Task: estimate the r2SCAN+rVV10 result for orthorhombic tin dioxide in Pbca.
Answer: calculated smallest direct gap 1.642 eV
When SnO2 (P42/mnm) is measured, the band gap is 3.5 eV (approximate).

Task: estimate the DSH result for tetragonal silicon diselenide in I4/mcm.
Answer: calculated smallest direct gap 3.208 eV